Simulation summary

compound  space group  functional  shear modulus [GPa]  Young's modulus of elasticity [GPa]
orthorhombic V2MgO5  Cmcm  DFT-r2SCAN  41  110
monoclinic ordered Ta2.5Nb0.5C2  C2/m  DFT-PBEsol  156  395
orthorhombic GaHf  Pbcm  DFT-r2SCAN  83  206
orthorhombic TiGdO3  -  DFT-r2SCAN  81  213
Ca5DyFeTi5Si6O30  P1  r²SCAN+U  67  173
tetragonal RhNi2Hf  P4/mmm  DFT-PBEsol  102  264
monoclinic Au5Cu7  C2/m  DFT-r2SCAN  36  100
monoclinic ZnPt5Fe4  C2/m  DFT-r2SCAN  79  210
cubic In2CdS4  -  DFT-r2SCAN  24  66
tetragonal VFeSbO6  P42nm  r²SCAN+U  114  293
tetragonal Al2Zr3  P42/mnm  r²SCAN+rVV10  70  175
rhombohedral Ag4Mg3  R-3  DFT-r2SCAN  27  72
cubic Ag7Pd  Fm-3m  r²SCAN+rVV10  38  104
CsSc3Te4  P63/mmc  r²SCAN+rVV10  24  62
Cu4ZnAl5  P-3m1  DFT-r2SCAN  65  164
orthorhombic SnPd3La4  Pmm2  r²SCAN+rVV10  19  52
orthorhombic ordered Hf0.25Ti0.75N  Cmmm  DFT-PBEsol  190  469
triclinic GaCo4Fe7  P-1  DFT-r2SCAN  98  249
tetragonal Ta3Te2  I4/mmm  r²SCAN+D4  30  78
orthorhombic Bi2Sn2Sc5  Cmce  r²SCAN+rVV10  39  99
hexagonal Zn2CuCa2P3  P63/mmc  DFT-r2SCAN  53  129
Cd31TiSe32  Pm-3m  DFT-r2SCAN  33  85
trigonal Au3RbSe2  P-3m1  r²SCAN+rVV10  9  23
CeRhZn2  Cmcm  DFT-r2SCAN  37  98